Computed values

1. BiInSb2Te6 (Pm, no. 6), two-dimensional structure, 2 layers: r2SCAN+rVV10 (remark: doubtful) electron affinity χ 4.83 eV
2. RbHgF2Br (P21/m), (010) surface, 9.7 Å film: r²SCAN specific surface energy 0.17 J/m2
3. BaMgAuZn (R3m, no. 160), neutral V_Au center, 32-atom cell, from the pure elements: HSE (remark: doubtful: it includes the strain energy of another functional's geometry) energy of formation 1.86 eV
4. LiNbO3-type ZnTiO3 (R3c, no. 161), Mg_Ti center, 25% Mg: SCAN0 computed largest eigenvalue gap in the neighborhood of the Fermi level 3.102 eV, total magnetic moment per cell 2 μB, largest local magnetic moment (spin contribution) 0.489 μB; vs expt.: undoped ZnTiO3 (R-3): band gap = 3.1 eV
5. GaAl3P2Sb2 (Cm): HSE CBM effective mass 0.23 mₑ
6. ordered In0.25Ga0.75P0.5As0.5 (P-4m2, no. 115), N_P center, 1 in 8: DD-r2SCANH computed largest eigenvalue gap in the neighborhood of the Fermi level 0.937 eV, computed energy separation between the highest filled and lowest empty states 0.937 eV
7. (1 0 0)-oriented ErFe2B2 surface (I4/mmm, no. 139), 3.6 Å film: GGA-PBEsol (remark: doubtful) N(E) within ~0.2 eV of EF 1.930 states/eV per atom
8. Mg6Ti11BiO30 (P1, no. 1): GGA-PBEsol largest local magnetic moment (spin contribution) 0.145 μB
9. Pt2Al3 (P-3m1, no. 164), Na_Al center (6-fold site), 1 in 18: rev-vdW-DF2 N(E) within ~0.4 eV of EF 0.217 states/eV per atom
10. Fe4Rh5Cu (P4/mmm), (101) surface, 5.8 Å film: r2SCAN+rVV10 total magnetic moment per atom 1.93 μB per atom
11. Cr2ZrS4, (001)-oriented slab, about 11 Å thick (on the ordered crystal's own axes), with Se for the outermost S: GGA-PBEsol N(E) within ~0.2 eV of EF 0.617 states/eV per atom, spin polarization around the Fermi energy 23.71 %, largest local magnetic moment (spin contribution) 1.607 μB
12. YPSe4 (P-1, no. 2): rVV10 B0 23 GPa
13. (1 0 0)-oriented RhCo2 surface (P4/nmm, no. 129), 5.2 Å film: r²SCAN vacuum work function 4.51 eV
14. HfTi4C2N3 (C2/m, no. 12): HSE N(E) within ~0.2 eV of EF 0.260 states/eV per atom
15. Rh2CuAl8 (C2/m, no. 12): PET-MAD-S 1.6 (machine-learned potential) G_Hill 42.99 GPa, Young's modulus E in the Hill approximation 114.7 GPa, Poisson's ratio νH in the Hill approximation 0.334, polycrystalline P-wave velocity 5.941 km s⁻¹, vt (polycrystal) 2.964 km s⁻¹, ΘD (elastic) 401.7 K
16. ordered ScHf1.5Zr0.5Al3 (Imm2, no. 44): GGA-PBEsol volume per atom 18.5 Å3/atom